Calculated properties

r²SCAN gives a cubic RaNbO3(211) slab in Pm-3m a work function φ of 2.29 eV. r2SCAN+rVV10 gives an orthorhombic NiAsSe(100) slab in Pmn21 (treated as non-magnetic) a work function φ of 5.11 eV. r²SCAN gives the (11-20) surface of HfTi2Mo3C6 in P6322 a work function φ of 3.81 eV. r²SCAN gives an orthorhombic Zr3Ni(111) slab in Pnma (treated as non-magnetic) a work function φ of 3.32 eV. r²SCAN predicts that the (0001) surface of Nb3WOs in R-3m has a work function φ of 3.40 eV. r²SCAN predicts that an orthorhombic Al5Ge(100) slab in Cmmm has a work function φ of 4.30 eV. r2SCAN+rVV10 gives a trigonal Zr2TiC2(0001) slab in P-3m1 a work function φ of 4.66 eV. r²SCAN gives a tetragonal Sc4Ir5Ga(111) slab in P4/mmm a work function φ of 4.13 eV. GGA-PBEsol predicts that a hexagonal LaNi2Ir3(30-31) slab in P6/mmm (treated as non-magnetic) has a work function φ of 4.32 eV. r²SCAN predicts that a cubic IrSi2(111) slab in Fm-3m has a work function φ of 5.09 eV. r²SCAN gives an orthorhombic NaTi4SiN3(010) slab in Cmcm a work function φ of 1.83 eV. r²SCAN gives a tetragonal ZrIrPt2(221) slab in P4/mmm a work function φ of 4.66 eV.